crystal  method  remark  reaction energy for separately adsorbed reactants and products [eV]
reaction Ru(C2H5)Cp(CO)2* → Ru(C2H4)Cp(CO)2* + H* on Ru(10-11)  r2SCAN+rVV10//rev-vdW-DF2  this method puts whole depositions too far uphill; a ligand is bound by another atom than usual  -2.06